Calculated properties

1. tetragonal Ca5Si3 in I4/mcm, electrons: r2SCAN with spin–orbit coupling (remark: The undoped crystal's own electrons and holes change the coefficient by 10 μV/K or more up to 10²⁰ per cm³ at 300 K, up to 10²⁰ at 600 K and up to 10²¹ at 900 K, and the second set's often at heavier doping and lower temperature too. Those values, of which some even have their sign reversed, hang on the overlap, and on giving electrons and holes the same relaxation time. r2SCAN can close a real gap. HSE06 gives these bands no gap) max. power factor/τ (T = 300 K) 2.6 ×10¹⁰ W/(m K² s), max. power factor/τ (T = 600 K) 8.3 ×10¹⁰ W/(m K² s), max. power factor/τ (T = 900 K) 13 ×10¹⁰ W/(m K² s)
2. triclinic tellurium(IV) oxide in P-1, holes: HSE06 with spin–orbit coupling max. power factor/τ (T = 300 K) 13 ×10¹⁰ W/(m K² s), max. power factor/τ (T = 600 K) 20 ×10¹⁰ W/(m K² s), max. power factor/τ (T = 900 K) 20 ×10¹⁰ W/(m K² s)
3. α-titanium nitride iodide in Pmmn, electrons: HSE06 with spin–orbit coupling Seebeck coefficient S at T = 600 K and doping concentration 1e+18 cm⁻³ -390 μV/K, Seebeck coefficient S at T = 600 K and doping concentration 1e+19 cm⁻³ -315 μV/K, Seebeck coefficient S at T = 600 K and doping concentration 1e+20 cm⁻³ -124 μV/K
4. LiAgV2O4F4 in P2/c: r2SCAN with spin–orbit coupling (remark: The holes are so heavy that they may hop rather than move in bands, which the calculation assumes) undoped Seebeck coefficient along the best-conducting direction at 900 K -239 μV/K, undoped Seebeck coefficient along the second-best conducting direction at 900 K -291 μV/K, undoped Seebeck coefficient along the third-best conducting direction at 900 K -193 μV/K